DFT results

compound, space group, experimental value, functional, result
stannite Cu2HgSnSe4, "I-42m, tetragonal", "band gap = 0.17 eV (stannite, 300 K, direct)", HISS, calculated largest gap near E_F 0.817 eV; calculated electronic gap between occupied and empty levels 0.817 eV
monoclinic Cu2HgGeS3Se, "Cm, monoclinic", -, HSE06 hybrid DFT, calculated band-gap energy 1.01 eV